## H-capped Si(111) with H bonded 1:1 to the top-layer Si atoms, surface Si atom (bonded to H and 2 Si, and to Br of the adsorbate; 0.6 Å above the adsorbate-free surface's top heavy atom) beside reacted Br2 (split into 2 × Br (on Si)), surface concentration Γ = 0.87 nm⁻²
r²SCAN ΔSCF on r²SCAN+rVV10 geometries results
remark: its lab check passed, but had no case like this; other products may be lower
core-level Si 2p3/2 binding energy (from the vacuum level of the adsorbate-free surface, calibrated to one measured line): 104.91 eV
core-level Si 2p3/2 binding-energy shift (relative to the substrate's own line): 0.92 eV
initial-state part of the Si 2p3/2 shift (relative to the substrate's own line): 0.59 eV
final-state (screening) part of the Si 2p3/2 shift (relative to the substrate's own line): 0.33 eV

## β-Si3N4(0001) termination carrying 6.0 NH2 + 6.0 NH per nm², Si atom (in C2H10N3Si; bonded to H and 2 N, and to N of the surface) of the adsorbed product of the step N-SiH(NMe2)2* + N2H4 → N-SiH(NMe2)(NHNH2)* + HNMe2 (earlier: SiH(NMe2)3 binds at N-H and loses NMe2 as HNMe2), surface concentration Γ = 0.67 nm⁻²
r²SCAN ΔSCF on r²SCAN+rVV10 geometries results
remark: its lab check passed, but had no case like this; the product may have lower forms
core-level Si 2p3/2 binding energy (from the vacuum level of the adsorbate-free surface, calibrated to one measured line): 105.14 eV
core-level Si 2p3/2 binding-energy shift (relative to the substrate's own line): 0.47 eV
initial-state part of the Si 2p3/2 shift (relative to the substrate's own line): 0.02 eV
final-state (screening) part of the Si 2p3/2 shift (relative to the substrate's own line): 0.45 eV

## α-cristobalite SiO2(101) with 2.4 OSiMe3 and 2.4 OH per nm², Si atom (bonded to 2 H, and to O of the surface) of intact adsorbed SiH2, coverage 0.61 per nm²
PBEsol ΔSCF on r²SCAN+rVV10 geometries results
remark: its lab check passed, but had no case like this; one of several forms of this termination; at best metastable, as a reacted form is lower
core-level Si 2p3/2 binding energy (from the vacuum level of the adsorbate-free surface, calibrated to one measured line): 105.13 eV
core-level Si 2p3/2 binding-energy shift (relative to the substrate's own line): -2.46 eV

## Cl-terminated Si0.5Ge0.5(100)-(2×1) (one Cl per dimer atom), surface Si atom (bonded to Ge and Si, and to 2 O of the adsorbate; 2.9 Å below the adsorbate-free surface's top heavy atom) beside reacted O3 (split into 2 × O (on Si) and O (on Ge and Si)), surface concentration Γ = 0.82 nm⁻²
PBEsol ΔSCF on r²SCAN+rVV10 geometries results
remark: one random arrangement of the alloy; other products may be lower
core-level Si 2p3/2 binding energy (from the vacuum level of the adsorbate-free surface, calibrated to one measured line): 106.50 eV
core-level Si 2p3/2 binding-energy shift (relative to the substrate's own line): 1.13 eV

## (-111)-oriented monoclinic HfO2 after surface hydroxylation (2.3 × 10¹⁴ terminal and 2.3 × 10¹⁴ bridging OH groups/cm²), Si atom (bonded to 3 H, and to O of the surface) of intact adsorbed SiH3Cl, surface concentration Γ = 0.76 nm⁻²
HSE06 ΔSCF on r²SCAN+rVV10 geometries results
remark: its lab check passed, but had no case like this; partly dissociated, with a bond stretched by over 18%; at best metastable, as a reacted form is lower
core-level Si 2p3/2 binding energy (from the vacuum level of the adsorbate-free surface, calibrated to one measured line): 106.33 eV